DFT results

PBEsol run on Cd4HgSTe4 (space group R3m) finished: E_form = -0.36 eV per atom
r2SCAN+SOC run on rhombohedral Zr4C3P (11-20) (space group R-3m), 8.4 Å film (remark: doubtful: it includes the strain energy of another functional's geometry) finished: specific surface energy = 2.76 J/m²
MACE-MPA-0 (machine-learned potential) run on In3Al3PAs5 (space group R3), neutral Al interstitial, 24-atom cell, from the pure elements finished: formation energy = 1.72 eV
optB88-vdW run on CaIn2Ge2 (space group P-3m1), (11-20) surface, 6.6 Å film (remark: doubtful: it includes the strain energy of another functional's geometry) finished: specific surface energy = 0.71 J/m²